Formula, Case, Method, Remark, Result
clean buckled-dimer Ge(100)-p(2×2), "reaction MoO2Cl* → MoO2* + Cl* (further dissociation; following MoO2Cl2 → MoO2Cl* + Cl*; the grafted Mo is bonded to three Ge of the surface), cell cross-section 1.28 nm² parallel to the surface", transition-state theory on HSE06-D3(BJ)//r2SCAN+rVV10, not checked against measurements; a lower path may exist, log10 of the rate constant in s⁻¹ at 100 °C -3.6; log10 of the rate constant in s⁻¹ at 200 °C -0.3; log10 of the rate constant in s⁻¹ at 300 °C 1.9; log10 of the rate constant in s⁻¹ at 400 °C 3.4
clean (111) surface of Cu, "reaction MoO2Cl* → MoO2* + Cl* (further dissociation; following MoO2Cl2 → MoO2Cl* + Cl*; the grafted Mo is bonded to three Cu of the surface), cell cross-section 0.88 nm² parallel to the surface", transition-state theory on rev-vdW-DF2//r2SCAN+rVV10, not checked against measurements, log10 of the rate constant in s⁻¹ at 100 °C -2.6; log10 of the rate constant in s⁻¹ at 200 °C 0.7; log10 of the rate constant in s⁻¹ at 300 °C 2.9; log10 of the rate constant in s⁻¹ at 400 °C 4.4
"m-HfO₂(1̄11) surface with mixed hydroxylation, 2.3 bridging and 2.3 terminal OH per nm²", "reaction O-H* + Si(nPr)Cl3 → O-Si(nPr)Cl2* + HCl (first ligand exchange), cell cross-section 1.31 nm² parallel to the surface", transition-state theory on r2SCAN+rVV10, this method missed its lab check on barriers; a lower path may exist, "log₁₀ of the first-order rate constant for crossing the barrier from the start of the path, in s⁻¹, at 100 °C 5.7; log₁₀ of the first-order rate constant for crossing the barrier from the start of the path, in s⁻¹, at 200 °C 7.1; log₁₀ of the first-order rate constant for crossing the barrier from the start of the path, in s⁻¹, at 300 °C 8.0; log₁₀ of the first-order rate constant for crossing the barrier from the start of the path, in s⁻¹, at 400 °C 8.6"
otherwise H-covered Si(001)-2×1, "reaction Cl* + H* → HCl(g) (recombinative desorption) with one atom from each of two neighbouring top atoms that aren't dimerised (SiH-Cl and GeH-H), 2.36 nm² cell", transition-state theory on rev-vdW-DF2//r2SCAN+rVV10, r2SCAN+rVV10 missed its lab check on barriers; a lower path may exist, log10 of the rate constant in s⁻¹ at 400 °C -0.2; log10 of the rate constant in s⁻¹ at 600 °C 2.8; log10 of the rate constant in s⁻¹ at 800 °C 4.7; log10 of the rate constant in s⁻¹ at 1000 °C 6.1